alpha-Sn (Fd-3m) by DFT (LDA) => N(E) within ~0.4 eV of E$_{F}$ 0.061 states/eV per atom
SnPb$_{2}$S$_{3}$ (P2$_{1}$/m), (010) facet, 4.2 Å thick film by HSE06@PBE => EA 3.04 eV
Si$_{2}$CGe (P3m1), (11$\bar{2}$0) facet, 6.8 Å thick film by DFT-PBE => EA 4.41 eV
Ta$_{3}$Zr$_{2}$ (R$\bar{3}$m), (0001) facet, 14.6 Å thick film by DFT-PBE (remark: doubtful: it includes the strain energy of another functional's geometry) => surface energy 1.86 J m-2